Computed values

PBEsol run on VMn2CrTa2 in C2/m (remark: without LO-TO splitting) finished: top optical phonon = 402 cm⁻¹
r2SCAN run on Ca4Sr2Te3Se3 in C2/m (remark: doubtful) finished: mean electron mass = 0.38 electron masses
HSE06 run on GeSi5 in P3m1, at 0.5 GPa finished: computed smallest direct gap = 2.222 eV
WC run on InAu3Sb in P-6m2 finished: energy of formation = 0.02 eV per atom
LDA run on Ga2PdCaGe in I4mm finished: energy of formation = -0.66 eV per atom
r2SCAN run on PdCaAs in P-6m2 finished: resistivity times mean free path, ρλ (in the basal plane) = 11.58 10⁻¹⁶ Ω m², resistivity times mean free path, ρλ (along c) = 22.11 10⁻¹⁶ Ω m²
optB86b-vdW run on ZnGa2GeO6 in R3 finished: volume = 10.0 Å³ per atom
vdW-DF2 run on Mg3Zn3S2Te4 in Cm (remark: doubtful) finished: hole mass (harmonic mean over directions) = 0.547 m_e
LDA run on ZrCdGa2 in P4/mmm (remark: doubtful: it includes the strain energy of another functional's geometry) finished: energy of formation = -0.44 eV per atom
HSE06 run on AlCuLaSi2 in I-4m2 finished: density of states within about 0.2 eV of the Fermi level = 0.353 states/eV per atom
WC run on TlY2RbS4 in P-6m2 finished: mean electron mass = 0.80 electron masses
r2SCAN run on ZnHg3S4 in R3m finished: density = 6.790 g/cm³, mean distance to the nearest neighbour = 2.467 Å, lattice constant a = 4.077 Å, lattice constant c = 40.53 Å, mean distance from the S site to its 4 nearest neighbours = 2.512 Å